DFT results

Crystal	Space group	System	Functional	Remark	Result
α-cristobalite SiO2(101) with 4.9 single silanols per nm²	-	band of the O-H stretch of hydrogen-bonded OH bonded to Hf and Si (one mode per cell) at the reacting site before the step O-HfCl3* + O → O-HfOCl2* + Cl (earlier: HfCl4 binds at O-H and loses Cl as HCl), 1.6 nm² cell	DFT-PBEsol	such values missed their lab check in r2SCAN+rVV10	harmonic wavenumber 3267 cm^-1
clean Mo(110)	-	band of the symmetric Mo-C stretch of CH3 bonded to three Mo (one mode per cell) at the reacting site after the step AlMe2(OiPr) → AlMe(OiPr)* + Me*, 1.1 nm² cell	rev-vdW-DF2	such values missed their lab check in r2SCAN+rVV10; the product may have lower forms	harmonic wavenumber 394 cm^-1
wurtzite AlN	P63mc	B on Al's site next to Sc on Al's site, charge 0, C1 symmetry, local vibrational mode: the highest of 2, mainly a stretch of N-B, in a phonon gap	PBEsol at r2SCAN's lattice	its lab check passed, but had no case like this	harmonic wavenumber 618 cm^-1
C	No. 227	(C(i)–C(i)) defect complex, charge 0, C1 symmetry, further mode above the host's phonon bands: the 7th highest of 8 calculated, largest on a C with 4 C as neighbours	DFT (r2SCAN)	the defect has a further local mode, which wasn't calculated	harmonic wavenumber 1390 cm^-1
periclase (MgO)	-	(N(O)–Li(Mg)) defect complex, charge +3, Cs symmetry, local vibrational mode: the highest of 3	DFT (r2SCAN)	its lab check passed, but had no case like this	harmonic wavenumber 1031 cm^-1; harmonic wavenumber after ¹⁴N → ¹⁵N isotopic substitution at the defect N atom 1011 cm^-1
hydroxylated monoclinic HfO2(001), with 7.6 bridging OH per nm²	-	band of the bend of OH bonded to two Hf (the 3rd highest in wavenumber of 3 such; 3 modes per cell) at the reacting site before the step O-H* + O-HfCl3* → (O)2HfCl2* + HCl (earlier: HfCl4 binds at O-H and loses Cl as HCl; one surface proton had also moved), 1.1 nm² cell	rev-vdW-DF2	such values missed their lab check in r2SCAN+rVV10	ω_harm (intensity-weighted mean) 737 cm^-1
hexagonal La2O3(0001) hydroxylated to 10.0 OH groups per nm²	-	band of the O-H stretch of weakly hydrogen-bonded OH bonded to three La (the lower in wavenumber of 2 such; one mode per cell), 1.2 nm² cell	r2SCAN+rVV10	such values missed their lab check in r2SCAN+rVV10; one of several forms of this termination	harmonic wavenumber 3719 cm^-1; harmonic wavenumber after deuteration (H → D) 2707 cm^-1
4H-SiC	-	(C(i)–Mg(Si)) defect complex, 4H polytype, charge +1, Cs symmetry, local vibrational mode: the 6th highest of 8, mostly of atoms other than the defect's C and Mg, in a phonon gap	DFT (r2SCAN)	its lab check passed, but had no case like this	harmonic wavenumber 688 cm^-1; wavenumber ν̃ in the harmonic approximation (C-13 replacing one C-12 atom 1.52 Å away from the defect's C) 670 cm^-1